First-principles data

At the r²SCAN level, monoclinic PdPt2In2 [C2/c] shows an interband imaginary permittivity ε″ at 0.5 eV of 76, an interband imaginary permittivity ε″ at 0.75 eV of 45, an interband imaginary permittivity ε″ at 1 eV of 32, an interband imaginary permittivity ε″ at 1.25 eV of 29, an interband imaginary permittivity ε″ at 1.5 eV of 23 and an interband imaginary permittivity ε″ at 2 eV of 15.
According to r²SCAN, orthorhombic TaAlGe [F222] has an interband imaginary permittivity ε″ at 3 eV of 12 and an interband imaginary permittivity ε″ at 5 eV of 18.
At the r²SCAN level, orthorhombic SrAu5Sn2 [Immm] shows an interband imaginary permittivity ε″ at 0.5 eV of 68, an interband imaginary permittivity ε″ at 0.75 eV of 51, an interband imaginary permittivity ε″ at 1 eV of 29, an interband imaginary permittivity ε″ at 1.25 eV of 23, an interband imaginary permittivity ε″ at 1.5 eV of 21 and an interband imaginary permittivity ε″ at 2 eV of 20.
At the r²SCAN level, tetragonal ordered Mg0.5Zn0.5Zr3 [P4/mmm] shows an interband imaginary permittivity ε″ at 0.5 eV of 77, an interband imaginary permittivity ε″ at 0.75 eV of 61, an interband imaginary permittivity ε″ at 1 eV of 55, an interband imaginary permittivity ε″ at 1.25 eV of 44, an interband imaginary permittivity ε″ at 1.5 eV of 31 and an interband imaginary permittivity ε″ at 2 eV of 21.
According to r²SCAN, Nb6NiRh [Pm-3] has an interband imaginary permittivity ε″ at 0.5 eV of 124, an interband imaginary permittivity ε″ at 0.75 eV of 86, an interband imaginary permittivity ε″ at 1 eV of 75, an interband imaginary permittivity ε″ at 1.25 eV of 61, an interband imaginary permittivity ε″ at 1.5 eV of 52 and an interband imaginary permittivity ε″ at 2 eV of 37.
At the r²SCAN level, orthorhombic Pd6PtGe [Cmmm] shows an interband imaginary permittivity ε″ at 0.5 eV of 133, an interband imaginary permittivity ε″ at 0.75 eV of 77, an interband imaginary permittivity ε″ at 1 eV of 51, an interband imaginary permittivity ε″ at 1.25 eV of 35, an interband imaginary permittivity ε″ at 1.5 eV of 26 and an interband imaginary permittivity ε″ at 2 eV of 20.
At the r²SCAN level, orthorhombic SrMgCu2Zn [Imm2] shows an interband imaginary permittivity ε″ at 3 eV of 6.2 and an interband imaginary permittivity ε″ at 5 eV of 2.7.
According to r²SCAN, monoclinic Y4NiSeS2 [P2/m] has an interband imaginary permittivity ε″ at 3 eV of 8.2 and an interband imaginary permittivity ε″ at 5 eV of 6.3.
According to r²SCAN, orthorhombic TaPd2 [Immm] has an interband imaginary permittivity ε″ at 0.5 eV of 26, an interband imaginary permittivity ε″ at 0.75 eV of 24, an interband imaginary permittivity ε″ at 1 eV of 21, an interband imaginary permittivity ε″ at 1.25 eV of 21, an interband imaginary permittivity ε″ at 1.5 eV of 20 and an interband imaginary permittivity ε″ at 2 eV of 18.
According to r²SCAN, monoclinic NiPtGa2 [C2/m] has an interband imaginary permittivity ε″ at 3 eV of 10 and an interband imaginary permittivity ε″ at 5 eV of 10.
According to r²SCAN, tetragonal Ti4RuCu [P4/mmm] has an interband imaginary permittivity ε″ at 3 eV of 17 and an interband imaginary permittivity ε″ at 5 eV of 9.9.
At the r²SCAN level, tetragonal Ag2AuZn [P4/mmm] shows an interband imaginary permittivity ε″ at 3 eV of 4.8 and an interband imaginary permittivity ε″ at 5 eV of 4.3.
At the r²SCAN level, tetragonal ScMg2Ru [P4mm] shows an interband imaginary permittivity ε″ at 3 eV of 13 and an interband imaginary permittivity ε″ at 5 eV of 7.8.
At the r²SCAN+rVV10 level, tetragonal Ba4Se3Cl [I4/mmm] shows an interband imaginary permittivity ε″ at 3 eV of 0.09 and an interband imaginary permittivity ε″ at 5 eV of 3.1.
According to r²SCAN, hexagonal Au9Ga2Bi [P6/mmm] has an interband imaginary permittivity ε″ at 0.5 eV of 87, an interband imaginary permittivity ε″ at 0.75 eV of 69, an interband imaginary permittivity ε″ at 1 eV of 49, an interband imaginary permittivity ε″ at 1.25 eV of 44, an interband imaginary permittivity ε″ at 1.5 eV of 41 and an interband imaginary permittivity ε″ at 2 eV of 20.
According to r²SCAN, tetragonal MgRhSn [P4/nmm] has an interband imaginary permittivity ε″ at 3 eV of 7.4 and an interband imaginary permittivity ε″ at 5 eV of 6.7.
At the r²SCAN level, hexagonal Sc4SnSbN2 [P-6m2] shows an interband imaginary permittivity ε″ at 0.5 eV of 36, an interband imaginary permittivity ε″ at 0.75 eV of 46, an interband imaginary permittivity ε″ at 1 eV of 52, an interband imaginary permittivity ε″ at 1.25 eV of 37, an interband imaginary permittivity ε″ at 1.5 eV of 14 and an interband imaginary permittivity ε″ at 2 eV of 11.
According to r²SCAN, hexagonal ScMn3B2 [P6/mmm] has an interband imaginary permittivity ε″ at 3 eV of 13 and an interband imaginary permittivity ε″ at 5 eV of 8.5.
At the r²SCAN level, hexagonal ZrIrSn [P-62m] shows an interband imaginary permittivity ε″ at 3 eV of 20 and an interband imaginary permittivity ε″ at 5 eV of 11.
At the r²SCAN level, tetragonal Dy2Cu2In [P4/mbm] shows an interband imaginary permittivity ε″ at 3 eV of 12 and an interband imaginary permittivity ε″ at 5 eV of 5.9.
According to r²SCAN, Ca3Au [P21/m] has an interband imaginary permittivity ε″ at 0.5 eV of 73, an interband imaginary permittivity ε″ at 0.75 eV of 39, an interband imaginary permittivity ε″ at 1 eV of 28, an interband imaginary permittivity ε″ at 1.25 eV of 19, an interband imaginary permittivity ε″ at 1.5 eV of 12 and an interband imaginary permittivity ε″ at 2 eV of 7.6.
According to r²SCAN, orthorhombic Ag3SiS4 [Pmn21] has an interband imaginary permittivity ε″ at 3 eV of 0.72 and an interband imaginary permittivity ε″ at 5 eV of 6.3.
According to r²SCAN, cubic Ag2AuGe [F-43m] has an interband imaginary permittivity ε″ at 3 eV of 14 and an interband imaginary permittivity ε″ at 5 eV of 4.9.
At the r²SCAN level, Ca3IrSi3 [Cmcm] shows an interband imaginary permittivity ε″ at 0.5 eV of 13, an interband imaginary permittivity ε″ at 0.75 eV of 16, an interband imaginary permittivity ε″ at 1 eV of 14, an interband imaginary permittivity ε″ at 1.25 eV of 14, an interband imaginary permittivity ε″ at 1.5 eV of 15 and an interband imaginary permittivity ε″ at 2 eV of 15.
At the r²SCAN level, CuPdSe [C2/m] shows an interband imaginary permittivity ε″ at 0.5 eV of 55, an interband imaginary permittivity ε″ at 0.75 eV of 27, an interband imaginary permittivity ε″ at 1 eV of 20, an interband imaginary permittivity ε″ at 1.25 eV of 18, an interband imaginary permittivity ε″ at 1.5 eV of 15 and an interband imaginary permittivity ε″ at 2 eV of 11.
According to r²SCAN, hexagonal Pt2BiTe [P-6m2] has an interband imaginary permittivity ε″ at 0.5 eV of 77, an interband imaginary permittivity ε″ at 0.75 eV of 128, an interband imaginary permittivity ε″ at 1 eV of 54, an interband imaginary permittivity ε″ at 1.25 eV of 36, an interband imaginary permittivity ε″ at 1.5 eV of 25 and an interband imaginary permittivity ε″ at 2 eV of 17.
According to r²SCAN+rVV10, Ba2Sc2Sb2S [I4/mmm] has an interband imaginary permittivity ε″ at 3 eV of 9.8 and an interband imaginary permittivity ε″ at 5 eV of 6.6.
According to r²SCAN, tetragonal SrHfTiIr2 [I-4m2] has an interband imaginary permittivity ε″ at 0.5 eV of 54, an interband imaginary permittivity ε″ at 0.75 eV of 30, an interband imaginary permittivity ε″ at 1 eV of 19, an interband imaginary permittivity ε″ at 1.25 eV of 17, an interband imaginary permittivity ε″ at 1.5 eV of 14 and an interband imaginary permittivity ε″ at 2 eV of 17.
At the r²SCAN level, tetragonal VGaAl [I4/mmm] shows an interband imaginary permittivity ε″ at 3 eV of 24 and an interband imaginary permittivity ε″ at 5 eV of 17.
At the r²SCAN level, Ni2CuSn [Fm-3m] shows an interband imaginary permittivity ε″ at 0.5 eV of 4.8, an interband imaginary permittivity ε″ at 0.75 eV of 2.9, an interband imaginary permittivity ε″ at 1 eV of 7.4, an interband imaginary permittivity ε″ at 1.25 eV of 12, an interband imaginary permittivity ε″ at 1.5 eV of 9.7 and an interband imaginary permittivity ε″ at 2 eV of 9.1.
According to r²SCAN, hexagonal KTl [P63/mmc] has an interband imaginary permittivity ε″ at 3 eV of 5.8 and an interband imaginary permittivity ε″ at 5 eV of 1.7.
According to r²SCAN, tetragonal NbVPt2 [P4/mmm] has an interband imaginary permittivity ε″ at 3 eV of 19 and an interband imaginary permittivity ε″ at 5 eV of 12.